First-principles data

MoN2Zr (P4/mmm) was studied in MACE-MPA-0 (machine-learned potential), where its lowest optical phonon at the zone centre (negative if imaginary) equals -114.5 cm⁻¹.
Mg2HgS2Te (I-4m2) was studied in PET-OMat-S (machine-learned potential), where its lowest optical phonon at the zone centre (negative if imaginary) equals 38.33 cm⁻¹.
Cl3InK (R-3) was studied in N12, where its lowest optical phonon at the zone centre (negative if imaginary) equals 45.30 cm⁻¹, its mean electronic relative permittivity equals 3.076 and its long-wavelength refractive index (mean over directions) equals 1.754.
Within HSE06 hybrid DFT, Ta4CoRh (F-43m) (remark: not the ground state; doubtful) is found to have a lowest optical phonon at the zone centre (negative if imaginary) of -37.73 cm⁻¹.
C3OZr4 (R-3m) was studied in SevenNet-0 (machine-learned potential), where its lowest optical phonon at the zone centre (negative if imaginary) equals 92.96 cm⁻¹.
Within PET-OMat-S (machine-learned potential), Al2Ni (Fm-3m) is found to have a lowest optical phonon at the zone centre (negative if imaginary) of 270.5 cm⁻¹.
Within rVV10, BaSe4SrTl4 (P2/m) is found to have a lowest optical phonon at the zone centre (negative if imaginary) of 33.94 cm⁻¹.
AgAl5Co2Ni2 (Amm2) was studied in PET-OMat-S (machine-learned potential), where its lowest optical phonon at the zone centre (negative if imaginary) equals 45.37 cm⁻¹.
KAuH3 (I4/mmm) was studied in GGA-PBEsol, where its lowest optical phonon at the zone centre (negative if imaginary) equals 57.30 cm⁻¹, its mean electronic relative permittivity equals 9.551 and its long-wavelength refractive index (mean over directions) equals 3.091.
AlGa7N2Sb6 (R3m) was studied in PET-MAD-S 1.6 (machine-learned potential), where its lowest optical phonon at the zone centre (negative if imaginary) equals -126.0 cm⁻¹.
Within PET-MAD-S 1.6 (machine-learned potential), Cu2GaSc2 (P4/mbm) is found to have a lowest optical phonon at the zone centre (negative if imaginary) of 86.40 cm⁻¹.
Zr3Ti3Sn2Si (P-62m) was studied in GGA-PBEsol, where its lowest optical phonon at the zone centre (negative if imaginary) equals 113.0 cm⁻¹.